DFT results

DFT-r2SCAN predicts that Na₃Gd₂(BO₃)₃ [#38] has a V/N of 11.4 Å³/atom.
DFT-r2SCAN predicts that cubic Laves phase GdNi₂ has a shear modulus of 48.6 GPa, a tensile modulus of 129 GPa, a Poisson's ratio (μ) of 0.33, a density of 10 g/cm^3, an inverse volume compressibility of 125 GPa and a universal anisotropic index of 0.20.
DFT-r2SCAN predicts that Au4Zn3Al [I4/mmm] has an average partial charge on gold by Bader partitioning of -0.93 e, an average partial charge on zinc by Bader partitioning of 0.61 e and an average partial charge on aluminum by Bader partitioning of 1.87 e.
DFT-r2SCAN gives V₂WCr [#216] a N(E_F) of 0.97 per eV per atom.
DFT-r2SCAN gives Ti₄VS₈ [#12] a largest on-site spin moment (sphere-integrated) of 1.97 Bohr magnetons.
DFT-r2SCAN gives Ti6CrFe5 [Immm] an EFG V_zz (Cr) of -0.45 ×10²¹ V/m², a chromium electric field gradient (EFG) asymmetry parameter of 0.80, an unsigned quadrupole coupling constant (QCC) of Cr of 1.64 MHz and a position of the highest-frequency peak in the chromium NQR spectrum of 0.903 MHz.
DFT-r2SCAN gives VMoCrMn [F-43m] a formation energy of 0.03 eV/atom.
r²SCAN+U+rVV10 shifted to the HSE06 gap gives K₂MnSnCl₆ [#2] a principal refractive index at 589 nm (24° from b) of 1.92, a RI at 589 nm (vibration direction 12° from a) of 1.93 and a 589 nm refractive index for polarization 53° off the c-axis of 1.95.
DFT-r2SCAN predicts that BaCo₂Ga₉ [#191] has an unsigned quadrupole coupling constant (QCC) of Co of 18.2 MHz and a position of the highest-frequency peak in the cobalt NQR spectrum of 3.90 MHz.
r²SCAN shifted to the HSE06 gap predicts that BiGaO3 [Pcca] has a refractive index for 589 nm light polarised parallel to the a-axis of 2.26, a n (E ∥ b, λ = 589 nm) of 2.22 and a n_c(589 nm) of 2.16.
DFT-r2SCAN gives Ag4Zn7Ga [P-3m1] a R(450 nm) of 80 %, a R(550 nm) of 82 %, a R(633 nm) of 83 % and a R(650 nm) of 83 %.
DFT-r2SCAN gives CaPtAg [#63] an orbital-resolved DOS at E_F for Ca 3d (eV⁻¹ per Ca atom) of 0.22, an orbital-resolved DOS at E_F for Pt 5d (eV⁻¹ per Pt atom) of 0.15 and an orbital-resolved DOS at E_F for Ag 4d (eV⁻¹ per Ag atom) of 0.048.
DFT-r2SCAN predicts that Ba₃CuGa₄ [#59] has an interband contribution to ε_2 at 0.5 eV of 27, an interband contribution to ε_2 at 0.75 eV of 25, an interband contribution to ε_2 at 1 eV of 29, an interband contribution to ε_2 at 1.25 eV of 23, an interband contribution to ε_2 at 1.5 eV of 21 and an interband contribution to ε_2 at 2 eV of 17.
r²SCAN+rVV10 shifted to the HSE06 gap gives KBaAs [#194] a refractive index for 589 nm light polarised normal to the c axis of 3.46 and a n_c(589 nm) of 3.03.
DFT-r2SCAN predicts that K₃Y(AsO₄)₂ [#164] has a m_n* parallel to the (001) plane of 0.48 m₀ and an electron effective mass along the c axis of 0.50 m₀.
DFT-r2SCAN gives Rh₂ZrAl [#139] a formation energy of -1.04 eV/atom.